DFT results

CsRbNaAs (P63mc), at 4 GPa by DFT (LDA) (remark: doubtful) => harmonic average of the effective mass of holes over crystal directions 3.579 m0
orthorhombic Si₃GeC₂ (Cmc2₁, No. 36) by GLLB-SC => harmonic average of the effective mass of holes over crystal directions 0.663 m0
tetragonal KLaSn₂O₆ (P4/mmm, No. 123), +2.4% axial strain in the [100] direction by DFT-r2SCAN (remark: doubtful) => harmonic average of the effective mass of holes over crystal directions 1.837 m0
trigonal Cd₃Zn₃Se₅Te (P3m1, No. 156), (0001) biaxial strain, ε = -0.8% by DFT-PBEsol (remark: doubtful: two programs disagree under PBEsol) => harmonic average of the effective mass of holes over crystal directions 0.202 m0
Sr2CPNIBr (Pm), on the lattice of Ba2CPNIBr by vdW-DF-C09 (remark: doubtful) => harmonic average of the effective mass of holes over crystal directions 2.012 m0
monoclinic PNO₂F₆ (C2/m, No. 12), at 0.5 GPa by rev-vdW-DF2 (remark: doubtful) => harmonic average of the effective mass of holes over crystal directions 8.479 m0
orthorhombic Mg₂WO₅ (Cmcm, No. 63) by mTASK => harmonic average of the effective mass of holes over crystal directions 1.796 m0, median optical excitation energy 7.514 eV
orthorhombic RbTe (Pbam, No. 55), +2.4% uniaxial deformation along [100], cell otherwise fixed by DFT (LDA) => harmonic average of the effective mass of holes over crystal directions 0.564 m0, strain energy Es 1.705 meV per atom, axial stress under uniaxial loading (tensile positive) 0.614 GPa
orthorhombic Ag₂SiSe₃ (Cmc2₁, No. 36) by DFT-r2SCAN => harmonic average of the effective mass of holes over crystal directions 0.750 m0
trigonal Ga₄AlBP₆ (P3m1, No. 156) by MGGAC => harmonic average of the effective mass of holes over crystal directions 0.304 m0
tetragonal Be₈CoIrAl₂ (P4̄m2, No. 115), +0.5% axial strain in the [100] direction by DFT-PBEsol => harmonic average of the effective mass of holes over crystal directions 0.314 m0, strain energy Es 0.301 meV per atom, axial stress under uniaxial loading (tensile positive) 1.946 GPa
tetragonal CCl₄ (I4̄2m, No. 121) by HSE06+D3 (remark: doubtful) => harmonic average of the effective mass of holes over crystal directions 2.975 m0
orthorhombic CO₂ (Pbcn, No. 60), at 0.5 GPa by vdW-DF2 (remark: doubtful) => harmonic average of the effective mass of holes over crystal directions 2.879 m0
YLuTa2N4O2 (Fmm2), on the lattice of LaLuTa2N4O2 by DFT-PBEsol => harmonic average of the effective mass of holes over crystal directions 0.320 m0, median optical excitation energy 4.332 eV
trigonal MgCdS₂ (P3m1, No. 156), (101̄0) biaxial strain, ε = +2% by DFT (LDA) => harmonic average of the effective mass of holes over crystal directions 0.477 m0, strain energy Es 4.738 meV per atom, ⟨σ∥⟩ (tension positive) 1.664 GPa
orthorhombic CaMg₂MnSe₄ (Fmmm, No. 69) by SCAN+rVV10 (remark: doubtful) => harmonic average of the effective mass of holes over crystal directions 0.740 m0
InAl6Sb7 (R3), on the lattice of InGa6Sb7 by DFT (LDA) => harmonic average of the effective mass of holes over crystal directions 0.171 m0
Zn4AtI7 (Cm) by DFT-HSE06 (remark: doubtful) => harmonic average of the effective mass of holes over crystal directions 0.705 m0
rhombohedral ScCo₂TaO₆ (R3, No. 146) by HSE12s (remark: doubtful: the cells may be in different spin or electronic states, so their differences needn't come from the stated change) => harmonic average of the effective mass of holes over crystal directions 6.124 m0, maximum local spin moment 2.013 μB
trigonal SnPbMg₂Se₂Te₂ (P3m1, No. 156), (0001) biaxial strain, ε = -3% by TASK => harmonic average of the effective mass of holes over crystal directions 0.585 m0, median optical excitation energy 5.024 eV
monoclinic BaTi₂O₅ (C2/m, No. 12), at 12 GPa by DFT-PBEsol => harmonic average of the effective mass of holes over crystal directions 2.373 m0
C5FeO5 (C2/c), -1.2% biaxial strain in the (100) plane by r2SCAN+rVV10 (remark: doubtful) => harmonic average of the effective mass of holes over crystal directions 5.883 m0
orthorhombic Mg₂AlSbN₄ (Pmn2₁, No. 31), +1.5% axial strain in the [001] direction by DFT-r2SCAN => harmonic average of the effective mass of holes over crystal directions 1.397 m0, strain energy Es 1.833 meV per atom, axial stress under uniaxial loading (tensile positive) 3.376 GPa
thoreaulite (Ta₂SnO₆) by DFT-PBEsol => harmonic average of the effective mass of holes over crystal directions 1.070 m0